Computed values

rhombohedral Ti4InSe8 [R-3m, no. 166] was studied in r2SCAN+rVV10, where its mean atoms-in-molecules (AIM) charge on In equals 0.97 e, its mean atoms-in-molecules (AIM) charge on Ti equals 1.67 e and its mean atoms-in-molecules (AIM) charge on Se equals -0.96 e. Within r2SCAN, triclinic TiRhMnTe4 [P1, no. 1] is found to have a mean atoms-in-molecules (AIM) charge on Mn of 0.94 e, a mean atoms-in-molecules (AIM) charge on Rh of -0.11 e, a mean atoms-in-molecules (AIM) charge on Ti of 1.43 e and a mean atoms-in-molecules (AIM) charge on Te of -0.57 e. Within r2SCAN, orthorhombic CoPTe [Pmn21, no. 31] is found to have a mean atoms-in-molecules (AIM) charge on Co of 0.20 e, a mean atoms-in-molecules (AIM) charge on P of -0.30 e and a mean atoms-in-molecules (AIM) charge on Te of 0.10 e. Within r2SCAN, monoclinic Ga3V4Zr2N3 [C2/c, no. 15] is found to have a mean atoms-in-molecules (AIM) charge on Zr of 1.63 e, a mean atoms-in-molecules (AIM) charge on V of 1.15 e, a mean atoms-in-molecules (AIM) charge on Ga of -0.83 e and a mean atoms-in-molecules (AIM) charge on N of -1.79 e. orthorhombic In4CoBa [Pmma, no. 51] was studied in r2SCAN, where its mean atoms-in-molecules (AIM) charge on Ba equals 1.18 e, its mean atoms-in-molecules (AIM) charge on Co equals -0.50 e and its mean atoms-in-molecules (AIM) charge on In equals -0.17 e. Within r2SCAN+U, orthorhombic CoLaO3 [Pnma, no. 62] is found to have a mean atoms-in-molecules (AIM) charge on Co of 1.54 e and a mean atoms-in-molecules (AIM) charge on O of -1.24 e. Ni3Ir13 [Amm2] was studied in r2SCAN, where its mean atoms-in-molecules (AIM) charge on Ni equals 0.34 e and its mean atoms-in-molecules (AIM) charge on Ir equals -0.08 e. monoclinic Fe2YI8 [C2/m, no. 12] was studied in r2SCAN+U+rVV10, where its mean atoms-in-molecules (AIM) charge on Y equals 1.96 e, its mean atoms-in-molecules (AIM) charge on Fe equals 1.03 e and its mean atoms-in-molecules (AIM) charge on I equals -0.50 e.